Calculated properties

PBE+D3(BJ) gives TiS2 (space group P-3m1, no. 164) a density of states within about 0.2 eV of the Fermi level of 0.184 states/eV per atom and a mean Fermi velocity of 3.364 10⁵ m/s.
WC predicts that Pd2Zn3 (space group P4/mmm, no. 123) (with the lattice vectors of Pd2Cu3) has a density of states within about 0.2 eV of the Fermi level of 0.271 states/eV per atom.
DFT (LDA) predicts that Cd3SSe2 (space group P-3m1, no. 164) (pressure: 3 GPa) (remark: doubtful) has a density of states within about 0.2 eV of the Fermi level of 0.179 states/eV per atom.
DFT (r2SCAN) predicts that BiRuO3 (space group R3c, no. 161) (uniaxial strain ε = +1.2% along [0001]) has a density of states within about 0.2 eV of the Fermi level of 0.632 states/eV per atom, an energy relative to the unstrained cell of 0.206 meV/atom and a uniaxial stress, positive in tension of 0.761 GPa.